Simulation summary

Calculations on the initial uptake of tetrakis(dimethylamido)hafnium after the inhibitor acetylacetone (enol) (100 Pa; a layer with a one-molecule gap in each cell wherever it stays) on clean W(110) vs. amorphous Ta2O5 with 4.7 OH/nm² (partial pressure of the precursor: 10 Pa) with transition-state theory on r2SCAN+rVV10 (no better than guessing on published processes) (remark: this method missed its lab check on sticking probabilities; first steps on ideal surfaces, not a film's selectivity; one patch of a glass that a learned potential made; the slab has a lower form; this approach missed its lab check on selectivity; uptake on W(110) is rough) yield a log10 of the uptake rate ratio of W(110) to Ta2O5 at 150 °C of -3.4.